zinc-blende SiC, C-site Pt, charge state +1, 1 unpaired electron
functional: HSE06 (partly with r²SCAN force constants) + T-matrix
remark: not checked against measurements; the defect's scattering is probably a little low; a charged defect's resonance can depend on the cell's size; leaves out scattering by the defect's spin or reorientation; from a small supercell, whose images affect the defect strongly
lowest resonant phonon-scattering frequency, sharp or broad, from the scattering phase shifts: 2.6 THz